DFT results

When K2NiF4-type Ba<sub>2</sub>ZrO<sub>4</sub> is calculated with r2SCAN (remark: doubtful: two programs disagree under PBEsol), the shortest distance from Ba to its first shell of neighbours is 2.629 Å.

We ran r2SCAN on rhombohedral double perovskite Ba<sub>2</sub>BiSbO<sub>6</sub> (-2% biaxial strain in the (0001) plane) (remark: doubtful: two programs disagree under PBEsol) and found that its shortest distance from Ba to its first shell of neighbours is 2.744 Å and its longest distance from Ba to its first shell of neighbours is 2.744 Å.

We ran r2SCAN on Ba<sub>2</sub>MgIn<sub>3</sub> [Cm] and found that its shortest distance from Ba to its first shell of neighbours is 3.565 Å and its longest distance from Ba to its first shell of neighbours is 4.425 Å.

We ran HSE06 on Ba<sub>4</sub>SrAu<sub>2</sub>S<sub>7</sub>O [Cm] and found that its shortest distance from Ba to its first shell of neighbours is 2.551 Å and its longest distance from Ba to its first shell of neighbours is 3.650 Å.